Calculations on AuCs₂As in Cmcm, orthorhombic with GGA-PBEsol (remark: doubtful) yield an ε_s of 14.2.
Calculations on Ga₃AlN₄ in I-42m, tetragonal with r²SCAN yield an ε_s of 9.4.
Calculations on SrBaB₂Se₅ in P1, triclinic with r²SCAN yield an ε_s of 8.4.
Calculations on MgLaAgP2 in P3m1 with GGA-PBEsol yield an ε_s of 21.2.